Computed values

HSE06 predicts that Rb2SCl6 (Fm-3m, #225) has a calculated smallest direct gap of 3.108 eV.
r²SCAN predicts that RhCo3 (Pm-3m, #221) (on the lattice of Ir3Rh) has a density of states within about 0.2 eV of the Fermi level of 0.830 states/eV per atom, a mean Fermi velocity of 3.921 10⁵ m/s, a spin polarisation near the Fermi level of -73.79 % and a largest spin moment on one atom of 2.197 μB.
r²SCAN predicts that Ga6N2P3As (P3m1, #156) (+2% biaxial strain in the (0001) plane) has a lattice constant a of 3.737 Å, a lattice constant c of 17.98 Å, a density of 4.690 g/cm³, a mean distance to the nearest neighbour of 2.182 Å, a shortest distance from N to its first shell of neighbours of 1.943 Å and a longest distance from N to its first shell of neighbours of 2.218 Å.
r²SCAN predicts that InB3Sb2As2 (R3m) has a density of states within about 0.2 eV of the Fermi level of 0.113 states/eV per atom.
r2SCAN+SOC gives AlCuSeTe (Cc, #9) a mean electron effective mass of 0.14 electron masses.
r²SCAN predicts that ordered Mg1.5Zn0.5Cu (Cmmm, #65) has a calculated band gap of 0.0 eV.
PBEsol gives BiMg2SrSb (Cmcm, #63) a highest zone-centre vibration of the computed cell of 292.5 cm⁻¹.
TM gives CuY2Lu (P4/mmm, #123) a density of states within about 0.2 eV of the Fermi level of 1.455 states/eV per atom and a mean Fermi velocity of 2.468 10⁵ m/s.